CsCl-type FeSi, under biaxial strain of -2% in the (110) plane; LDA (remark: doubtful: the average over energy may be far from the value at the Fermi level itself, and can even change the other way); D(E) averaged from about 0.2 eV below to about 0.2 eV above E_F 0.343 states/eV per atom
Au₄Ag₂ZnCd (I4/mmm); PBEsol; D(E) averaged from about 0.2 eV below to about 0.2 eV above E_F 0.287 states/eV per atom
TiW₂Co (Imm2); PBEsol; D(E) averaged from about 0.2 eV below to about 0.2 eV above E_F 1.010 states/eV per atom; mean Fermi speed 2.759 10⁵ m/s; spin polarization ratio near the Fermi energy -6.56 %; Voigt–Reuss–Hill shear modulus 75.32 GPa; Young's modulus (Voigt–Reuss–Hill average) 203.7 GPa; largest atomic spin magnetic moment 1.063 Bohr magnetons
AuBiAs (P3m1); r2SCAN+SOC; D(E) averaged from about 0.2 eV below to about 0.2 eV above E_F 0.490 states/eV per atom; mean Fermi speed 7.963 10⁵ m/s
TaAg₂In (P4mm); r2SCAN; D(E) averaged from about 0.2 eV below to about 0.2 eV above E_F 0.378 states/eV per atom; mean Fermi speed 5.612 10⁵ m/s; unscreened plasma energy averaged over polarisation directions 4.619 eV; ħω_p,ab 4.966 eV; intraband plasma energy for polarisation parallel to the c axis 3.829 eV; direction-averaged resistivity scaling figure of merit (ρ_0λ) 14.87 10⁻¹⁶ Ω m²
BaLaCu₂As₂ (P-3m1); HSE06; D(E) averaged from about 0.2 eV below to about 0.2 eV above E_F 0.483 states/eV per atom
In₂Ga₃AsBi₄ (Imm2); r2SCAN; D(E) averaged from about 0.2 eV below to about 0.2 eV above E_F 0.074 states/eV per atom
Pt₂RhAl (P4/mmm); optB86b-vdW; D(E) averaged from about 0.2 eV below to about 0.2 eV above E_F 0.689 states/eV per atom; mean Fermi speed 4.836 10⁵ m/s
AgCu₃Pt₂ (P3m1); LDA; D(E) averaged from about 0.2 eV below to about 0.2 eV above E_F 0.367 states/eV per atom
TiBiS₂ (P-6m2), fixed TiBiSe₂ cell; AM05+SOC; D(E) averaged from about 0.2 eV below to about 0.2 eV above E_F 0.500 states/eV per atom; largest atomic spin magnetic moment 0.637 Bohr magnetons; magnitude of the largest atomic orbital magnetic moment 0.020 Bohr magnetons
Nb₂Si (I4/mcm); MS0; D(E) averaged from about 0.2 eV below to about 0.2 eV above E_F 0.613 states/eV per atom
Sc₃PtIn₂ (P4/mmm); BLYP (remark: doubtful); D(E) averaged from about 0.2 eV below to about 0.2 eV above E_F 0.756 states/eV per atom
MgNiIn (I4mm); r2SCAN; D(E) averaged from about 0.2 eV below to about 0.2 eV above E_F 0.376 states/eV per atom; mean Fermi speed 6.521 10⁵ m/s; unscreened plasma energy averaged over polarisation directions 5.400 eV; ħω_p,ab 5.895 eV; intraband plasma energy for polarisation parallel to the c axis 4.239 eV; direction-averaged resistivity scaling figure of merit (ρ_0λ) 12.37 10⁻¹⁶ Ω m²
LaMgGa₂Al (I-4m2); BEEF-vdW; D(E) averaged from about 0.2 eV below to about 0.2 eV above E_F 0.536 states/eV per atom
LiTiZnGa (Pmmm); AM05; D(E) averaged from about 0.2 eV below to about 0.2 eV above E_F 0.512 states/eV per atom; mean Fermi speed 4.050 10⁵ m/s
Ru3Cu2Al5 (P2/m); HSE06 (remark: doubtful); D(E) averaged from about 0.2 eV below to about 0.2 eV above E_F 0.200 states/eV per atom
In₅N₃As₂ (R3m); mTASK; D(E) averaged from about 0.2 eV below to about 0.2 eV above E_F 0.087 states/eV per atom
CrB₃ (R-3m), fixed ReB₃ cell; LAK (remark: doubtful: the average over energy may be far from the value at the Fermi level itself, and can even change the other way); D(E) averaged from about 0.2 eV below to about 0.2 eV above E_F 0.384 states/eV per atom
Ca2Co3Au (R-3m), +1% biaxial strain in the (10-10) plane; HISS; D(E) averaged from about 0.2 eV below to about 0.2 eV above E_F 0.280 states/eV per atom; spin polarization ratio near the Fermi energy 6.51 %; largest atomic spin magnetic moment 1.935 Bohr magnetons; energy relative to the unstrained structure 1.431 meV atom⁻¹; average in-plane stress (tensile positive) 1.180 GPa
Ag₄Si (I-42m); r2SCAN+D3(BJ); D(E) averaged from about 0.2 eV below to about 0.2 eV above E_F 0.111 states/eV per atom
LaCu2SnGe (I4mm); HISS; D(E) averaged from about 0.2 eV below to about 0.2 eV above E_F 0.212 states/eV per atom
Zr₄CoPd (P4/mmm); PBEsol; D(E) averaged from about 0.2 eV below to about 0.2 eV above E_F 0.902 states/eV per atom; spin polarization ratio near the Fermi energy -8.10 %; largest atomic spin magnetic moment 0.542 Bohr magnetons
HfRuCoSi (F-43m); OFR2; D(E) averaged from about 0.2 eV below to about 0.2 eV above E_F 0.328 states/eV per atom; mean Fermi speed 3.760 10⁵ m/s; spin polarization ratio near the Fermi energy 99.86 %; largest atomic spin magnetic moment 0.911 Bohr magnetons
NbGe (P6₃/mmc); HSE06; D(E) averaged from about 0.2 eV below to about 0.2 eV above E_F 0.812 states/eV per atom; mean Fermi speed 4.447 10⁵ m/s